Computed values

[GGA-PBE] tetragonal HfZrTiGeO8 (space group I-4) (remark: doubtful: the cell and its end members may not have kept one structure): formation energy referenced to the I-4 phases of HfZrGe2O8 and HfZrTi2O8 = -7.088 meV per atom